DFT results

tetragonal Ta2W5 (#139) by PET-MAD-S 1.6 (machine-learned potential) (remark: without LO-TO splitting) => top optical phonon 194 cm⁻¹
orthorhombic ZnRuGa (#47), constrained to the MgRuGa lattice by GGA-PBEsol (remark: without LO-TO splitting) => top optical phonon 299 cm⁻¹